HSE06 + Boltzmann transport with a constant mean free path run on L11 PtCu, crystal structure from r2SCAN (remark: not checked against measurements) finished: orbital magnetoresistance with the field perpendicular to the current (three-axis average, field × mean free path = 100 T nm) = 0.47 %, orbital magnetoresistance with the field perpendicular to the current (three-axis average, field × mean free path = 1000 T nm) = 18 %, orbital LMR at B × MFP = 100 T nm (mean of three axes) = 0.055 %, orbital LMR at B × MFP = 1000 T nm (mean of three axes) = 2.3 %
r2SCAN+SOC + Boltzmann transport with a constant mean free path run on Rh3Se8 in R-3, crystal structure from r2SCAN (remark: not checked against measurements) finished: orbital magnetoresistance with the field perpendicular to the current (three-axis average, field × mean free path = 100 T nm) = 0.62 %, orbital magnetoresistance with the field perpendicular to the current (three-axis average, field × mean free path = 1000 T nm) = 31 %, orbital LMR at B × MFP = 100 T nm (mean of three axes) = 0.42 %, orbital LMR at B × MFP = 1000 T nm (mean of three axes) = 12 %
r2SCAN+SOC + Boltzmann transport with a constant mean free path run on YNiAl in P-62m, r2SCAN structure (remark: not checked against measurements) finished: orbital magnetoresistance with the field perpendicular to the current (three-axis average, field × mean free path = 100 T nm) = 2.2 %, orbital magnetoresistance with the field perpendicular to the current (three-axis average, field × mean free path = 1000 T nm) = 56 %, orbital LMR at B × MFP = 100 T nm (mean of three axes) = 1.2 %, orbital LMR at B × MFP = 1000 T nm (mean of three axes) = 26 %
HSE06 + Boltzmann transport with a constant mean free path run on LaRu2As2 in I4/mmm, crystal structure from r2SCAN (remark: not checked against measurements) finished: orbital magnetoresistance with the field perpendicular to the current (three-axis average, field × mean free path = 100 T nm) = 0.51 %, orbital magnetoresistance with the field perpendicular to the current (three-axis average, field × mean free path = 1000 T nm) = 19 %, orbital LMR at B × MFP = 100 T nm (mean of three axes) = 0.24 %, orbital LMR at B × MFP = 1000 T nm (mean of three axes) = 12 %
PBEsol + Boltzmann transport with a constant mean free path run on Pd2PbBi in Cm, r2SCAN structure, axes c < a < b (remark: not checked against measurements) finished: orbital magnetoresistance with the field perpendicular to the current (three-axis average, field × mean free path = 100 T nm) = 2.9 %, orbital magnetoresistance with the field perpendicular to the current (three-axis average, field × mean free path = 1000 T nm) = 55 %, orbital LMR at B × MFP = 100 T nm (mean of three axes) = 1.4 %, orbital LMR at B × MFP = 1000 T nm (mean of three axes) = 27 %
r2SCAN+SOC + Boltzmann transport with a constant mean free path run on RhHg2 in P4/mmm, crystal structure from r2SCAN (remark: not checked against measurements) finished: orbital magnetoresistance with the field perpendicular to the current (three-axis average, field × mean free path = 100 T nm) = 0.74 %, orbital magnetoresistance with the field perpendicular to the current (three-axis average, field × mean free path = 1000 T nm) = 21 %, orbital LMR at B × MFP = 100 T nm (mean of three axes) = 0.20 %, orbital LMR at B × MFP = 1000 T nm (mean of three axes) = 6.9 %
r2SCAN+SOC + Boltzmann transport with a constant mean free path run on θ-TaN, crystal structure from r2SCAN (remark: not checked against measurements; its Fermi surface is small, so slight doping could change this greatly) finished: orbital magnetoresistance with the field perpendicular to the current (three-axis average, field × mean free path = 100 T nm) = 3.7 %, orbital magnetoresistance with the field perpendicular to the current (three-axis average, field × mean free path = 1000 T nm) = 160 %, orbital LMR at B × MFP = 100 T nm (mean of three axes) = 0.39 %, orbital LMR at B × MFP = 1000 T nm (mean of three axes) = 5.8 %
r2SCAN + Boltzmann transport with a constant mean free path run on IrGe4 in P3121, r2SCAN structure (remark: not checked against measurements) finished: orbital magnetoresistance with the field perpendicular to the current (three-axis average, field × mean free path = 100 T nm) = 2.5 %, orbital magnetoresistance with the field perpendicular to the current (three-axis average, field × mean free path = 1000 T nm) = 100 %, orbital LMR at B × MFP = 100 T nm (mean of three axes) = 1.4 %, orbital LMR at B × MFP = 1000 T nm (mean of three axes) = 40 %
r2SCAN+SOC + Boltzmann transport with a constant mean free path run on CsCl-type YMg, crystal structure from r2SCAN (remark: not checked against measurements) finished: orbital magnetoresistance with the field perpendicular to the current (three-axis average, field × mean free path = 100 T nm) = 0.70 %, orbital magnetoresistance with the field perpendicular to the current (three-axis average, field × mean free path = 1000 T nm) = 14 %, orbital LMR at B × MFP = 100 T nm (mean of three axes) = 0.34 %, orbital LMR at B × MFP = 1000 T nm (mean of three axes) = 7.2 %
r2SCAN+SOC + Boltzmann transport with a constant mean free path run on Zr5Sb3P in P6_3/mcm, crystal structure from r2SCAN (remark: not checked against measurements) finished: orbital magnetoresistance with the field perpendicular to the current (three-axis average, field × mean free path = 100 T nm) = 3.2 %, orbital magnetoresistance with the field perpendicular to the current (three-axis average, field × mean free path = 1000 T nm) = 87 %, orbital LMR at B × MFP = 100 T nm (mean of three axes) = 1.7 %, orbital LMR at B × MFP = 1000 T nm (mean of three axes) = 29 %
LAK + Boltzmann transport with a constant mean free path run on rock-salt HgTe, crystal structure from r2SCAN (remark: not checked against measurements; without dispersion, so weakly bound layers or chains may lie too far apart; the lattice has imaginary phonons at 295 K in one or more functionals) finished: orbital magnetoresistance with the field perpendicular to the current (three-axis average, field × mean free path = 100 T nm) = 1.1 %, orbital magnetoresistance with the field perpendicular to the current (three-axis average, field × mean free path = 1000 T nm) = 46 %, orbital LMR at B × MFP = 100 T nm (mean of three axes) = 0.35 %, orbital LMR at B × MFP = 1000 T nm (mean of three axes) = 5.8 %
r2SCAN+SOC + Boltzmann transport with a constant mean free path run on CaPdAl in Pbcm, after r2SCAN structural relaxation, unit cell with c < a < b (remark: not checked against measurements) finished: orbital magnetoresistance with the field perpendicular to the current (three-axis average, field × mean free path = 100 T nm) = 2.8 %, orbital magnetoresistance with the field perpendicular to the current (three-axis average, field × mean free path = 1000 T nm) = 66 %, orbital LMR at B × MFP = 100 T nm (mean of three axes) = 0.59 %, orbital LMR at B × MFP = 1000 T nm (mean of three axes) = 10 %